DFT results

With LDA, we obtain for Hg8Bi (P-1) a D_calc of 13.86 g cm⁻³, a signed distance to the hull of all other phases (positive above) of 13 meV/atom and a DOS at the Fermi level of 0.32 per eV per atom.
Calculations on Ba2MnRuO6 (C2/m) with r2SCAN yield a D_calc of 6.59 g cm⁻³, a signed distance to the hull of all other phases (positive above) of 29 meV/atom and a cohesive energy Ec of 5.37 eV atom⁻¹.
Calculations on Mg4InAl3Cr4S16 (P2/m) with HSE06 yield a D_calc of 3.13 g cm⁻³ and a signed distance to the hull of all other phases (positive above) of 11 meV/atom.
Calculations on Mg3ZnS4 (I-42m) with r2SCAN yield a D_calc of 2.54 g cm⁻³, a signed distance to the hull of all other phases (positive above) of 30 meV/atom and a cohesive energy Ec of 3.77 eV atom⁻¹.